First-principles data

With rev-vdW-DF2 on r²SCAN+rVV10 geometries, we obtain for isolated antimony atom on a free-standing hexagonal BN monolayer with a quadruple vacancy, formed by removing one N atom and the three atoms bonded to it (remark: the same calculation in r2SCAN+rVV10 missed its lab check) a binding energy at the global-minimum site with respect to the free atom, positive if bound of 5.80 eV and a lowest-energy-site energy with respect to an adatom on the pristine monolayer of -5.63 eV.

Calculations on the Ru_Cu-B_i pair in Cu (space group Fm-3m) (separated by 4.09 Å, 1 host atom adjacent to both, 6 Cu around B, 108-site supercell) with PBEsol on rescaled r²SCAN geometries (remark: not checked against measurements; the lone B has another site of nearly the same energy; may not be converged with the k-mesh) yield a binding energy (positive for attraction) of 0.024 eV.

Calculations on the Mn-F pair (Mn on Al's site and F off-centre on a vacant Al site) in Al (space group Fm-3m) (108-site supercell) with PBEsol on rescaled r²SCAN geometries (remark: the same calculation in r2SCAN missed its lab check on indium's pairs in Cu and Ag; takes r2SCAN's k-mesh correction, which is too large for this functional; may include binding to the vacancy beside F; may not be converged with the k-mesh) yield a binding energy of the lowest-energy configuration found (positive = attractive) of 0.103 eV.

Calculations on the pair of off-center substitutional O atoms on Ni sites in NiAl (space group Pm-3m) (isostructural with CsCl, 108 atomic sites per supercell) with PBEsol on rescaled r²SCAN geometries (remark: not checked against measurements; may include binding to the vacancy beside O; the two sharing one site, which wasn't tried, may be lower; the interaction reaches far, so further shells and periodic images may matter) yield a binding energy of the lowest-energy configuration found (positive = attractive) of 1.196 eV.

Calculations on one Ta atom on free-standing monolayer h-BN with a four-atom hole (one N and its three neighbours) with RPBE on r²SCAN+rVV10 geometries (remark: the same calculation in r2SCAN+rVV10 missed its lab check) yield a binding energy at the global-minimum site with respect to the free atom, positive if bound of 11.90 eV and a lowest-energy-site energy with respect to an adatom on the pristine monolayer of -11.80 eV.

Calculations on Sc adatom on freestanding h-BN monolayer with one B vacancy and 3 O substituents on its rim with rev-vdW-DF2 on r²SCAN+rVV10 geometries (remark: the same calculation in r2SCAN+rVV10 missed its lab check) yield a binding energy at the global-minimum site with respect to the free atom, positive if bound of 1.47 eV, a penetration transition-state energy vs. free atom of 0.35 eV, a lowest-energy-site energy with respect to an adatom on the pristine monolayer of -0.93 eV and a saddle-point energy for permeation through the sheet, relative to an adatom on the pristine sheet of 0.89 eV.

With rev-vdW-DF2 on r²SCAN+rVV10 geometries, we obtain for one Ir adatom on free-standing monolayer 1H-MoS2 with two S vacancies, one per face at the closest possible separation, under 2% biaxial tensile strain (remark: the same calculation in r2SCAN+rVV10 missed its lab check) a binding energy at the global-minimum site with respect to the free atom, positive if bound of 5.96 eV, a penetration transition-state energy vs. free atom of -5.22 eV, a lowest-energy-site energy with respect to an adatom on the pristine monolayer of -2.40 eV and a saddle-point energy for permeation through the sheet, relative to an adatom on the pristine sheet of -1.65 eV.

With RPBE on r²SCAN+rVV10 geometries, we obtain for one W atom on free-standing monolayer 1H-WSe2 with O in place of one Se of the upper face (remark: the same calculation in r2SCAN+rVV10 missed its lab check; a lower state that displaces an atom of the sheet isn't counted) a binding energy at the global-minimum site with respect to the free atom, positive if bound of 2.59 eV and a lowest-energy-site energy with respect to an adatom on the pristine monolayer of -2.00 eV.

With rev-vdW-DF2 on r²SCAN+rVV10 geometries, we obtain for one Sc atom on defect-free freestanding single-layer 1T-PtS2 (remark: the same calculation in r2SCAN+rVV10 missed its lab check) a binding energy at the global-minimum site with respect to the free atom, positive if bound of 5.88 eV and a penetration transition-state energy vs. free atom of -3.78 eV.

With HSE06+rVV10 on r²SCAN+rVV10 geometries, we obtain for single Pb atom on freestanding pristine monolayer WS2 in the 1H phase (remark: the same calculation in r2SCAN+rVV10 missed its lab check) a binding energy at the global-minimum site with respect to the free atom, positive if bound of 0.94 eV and a penetration transition-state energy vs. free atom of 6.92 eV.

With DFT (r2SCAN), we obtain for the Mo_Al-O_i pair in CuAl2 (space group I4/mcm) (theta phase, supercell of 96 atoms when defect-free) (remark: not checked against measurements; the interaction reaches far, so further shells and periodic images may matter) a binding energy of the lowest-energy configuration found (positive = attractive) of 0.259 eV.

With rev-vdW-DF2 on r²SCAN+rVV10 geometries, we obtain for one K atom on free-standing monolayer 1H-WS2 with O in place of one S of the upper face (remark: the same calculation in r2SCAN+rVV10 missed its lab check) a binding energy at the global-minimum site with respect to the free atom, positive if bound of 1.61 eV, a penetration transition-state energy vs. free atom of 9.22 eV, a lowest-energy-site energy with respect to an adatom on the pristine monolayer of -0.43 eV and a saddle-point energy for permeation through the sheet, relative to an adatom on the pristine sheet of 10.40 eV.

With r²SCAN+rVV10, we obtain for one Re atom on defect-free freestanding single-layer 1T-ZrS2 (remark: this method missed its lab check; may not be converged; a second code binds it more weakly) a binding energy at the global-minimum site with respect to the free atom, positive if bound of 4.36 eV and a penetration transition-state energy vs. free atom of -2.58 eV.

With RPBE on r²SCAN+rVV10 geometries, we obtain for Ca single atom + 2 V_S2 (adjacent columns) in free-standing 1H-MoS2 monolayer (remark: the same calculation in r2SCAN+rVV10 missed its lab check; a lower state that displaces an atom of the sheet isn't counted) a binding energy at the global-minimum site with respect to the free atom, positive if bound of 3.33 eV and a lowest-energy-site energy with respect to an adatom on the pristine monolayer of -2.58 eV.

Calculations on Ti single atom + 2 V_Se2 (adjacent columns) in free-standing 1H-WSe2 monolayer with RPBE on r²SCAN+rVV10 geometries (remark: the same calculation in r2SCAN+rVV10 missed its lab check) yield a binding energy at the global-minimum site with respect to the free atom, positive if bound of 4.45 eV, a penetration transition-state energy vs. free atom of -3.19 eV, a lowest-energy-site energy with respect to an adatom on the pristine monolayer of -3.27 eV and a saddle-point energy for permeation through the sheet, relative to an adatom on the pristine sheet of -2.01 eV.

Calculations on free-standing h-BN monolayer with one hexagonal ring removed and its 6 rim atoms each terminated with one H, plus one Na adatom with RPBE on r²SCAN+rVV10 geometries (remark: the same calculation in r2SCAN+rVV10 missed its lab check) yield a binding energy at the global-minimum site with respect to the free atom, positive if bound of -0.01 eV, a penetration transition-state energy vs. free atom of 1.12 eV, a lowest-energy-site energy with respect to an adatom on the pristine monolayer of -0.01 eV and a saddle-point energy for permeation through the sheet, relative to an adatom on the pristine sheet of 1.10 eV.